DFT results

Cl on O's site in amorphous In-Ga oxide (In:Ga = 1:5); r²SCAN (remark: a learned potential made the glass; not checked against measurements; some of its traps are shallow in r2SCAN, and may ionise in a larger cell); standard deviation over sites of the transition level (+1/-1) 0.35 eV
interstitial H in amorphous In-Si-O with an In/Si atomic ratio of 5/1; HSE (remark: a learned potential made the glass; not checked against measurements; the RPA puts such levels lower in energy; some of its traps are shallow in r2SCAN, and may ionise in a larger cell); standard deviation over sites of the transition level (+1/-1) 0.18 eV; standard deviation over sites of the transition level (+1/-1, after any downhill hop at each charge) 0.20 eV
substitutional hydrogen on an oxygen site, H_O, in amorphous aluminum tin zinc oxide (Al:Sn:Zn = 1:2:4); DD-PBE0 (remark: a learned potential made the glass; not checked against measurements; some of its traps are shallow in r2SCAN, and may ionise in a larger cell; at some sites another trap is over 1 eV lower); standard deviation over sites of the transition level (+1/-1) 0.34 eV; standard deviation over sites of the transition level (+1/-1, after any downhill hop at each charge) 0.32 eV
an O vacancy in amorphous In-Sn oxide (In:Sn = 9:1); HSE06 (relaxed in HSE06) (remark: a learned potential made the glass; not checked against measurements; the RPA puts such levels lower in energy; some of its traps are shallow in r2SCAN, and may ionise in a larger cell; leaves out sites that trap nothing; at some sites another trap is over 1 eV lower); standard deviation over sites of the transition level (+2/0) 0.49 eV; standard deviation over sites of the transition level (+2/0, after any downhill hop at each charge) 0.45 eV
interstitial H in amorphous In-Ti-O with an In/Ti atomic ratio of 5/1; HSE (remark: a learned potential made the glass; not checked against measurements; the RPA puts such levels lower in energy; single trapped electrons weren't searched, and may be lower in hybrids); standard deviation over sites of the transition level (+1/-1, counting only the hydride at -1) 0.16 eV
interstitial H in amorphous In-Si-O with an In/Si atomic ratio of 14/1; DD-PBE0 (remark: a learned potential made the glass; not checked against measurements; some of its traps are shallow in r2SCAN, and may ionise in a larger cell); standard deviation over sites of the transition level (+1/-1) 0.24 eV; standard deviation over sites of the transition level (+1/-1, after any downhill hop at each charge) 0.23 eV
V_O+H complex in a-InMgO with In:Mg = 5:1; HSE (remark: a learned potential made the glass; not checked against measurements; the RPA puts such levels lower in energy; only 6 of 12 sites gave a value; leaves out sites that trap nothing; some of its traps are shallow in r2SCAN, and may ionise in a larger cell); standard deviation over sites of the transition level (+1/-1) 0.34 eV; standard deviation over sites of the transition level (+1/-1, after any downhill hop at each charge) 0.39 eV
O interstitial defect in a low-density amorphous InGaZnO₄ network (4.75 g cm⁻³); r²SCAN (remark: a learned potential made the glass; not checked against measurements, and a related check on crystals missed); standard deviation over sites of the transition level (0/-2) 0.18 eV
H_i in a-In-Sn-Zn-O (In:Sn:Zn = 3:1:2); r²SCAN (remark: a learned potential made the glass; not checked against measurements; the RPA puts such levels lower in energy; some of its traps are shallow in r2SCAN, and may ionise in a larger cell); standard deviation over sites of the transition level (+1/-1) 0.14 eV; standard deviation over sites of the transition level (+1/-1, after any downhill hop at each charge) 0.13 eV
an O vacancy holding one H in amorphous In2O3 (in cells of 150 atoms); HISS (remark: a learned potential made the glass; not checked against measurements; leaves out sites that trap nothing; some of its traps are shallow in r2SCAN, and may ionise in a larger cell); standard deviation over sites of the transition level (+1/-1) 0.54 eV; standard deviation over sites of the transition level (+1/-1, after any downhill hop at each charge) 0.45 eV